DFT results

When NiFe$_7$B$_4$ in Amm2, no. 38 is calculated with DFT-r2SCAN (remark: doubtful: it includes the strain energy of another functional's geometry), the formation energy referenced to the I4/mcm phases of Ni$_2$B and Fe$_2$B is 15.22 meV per atom.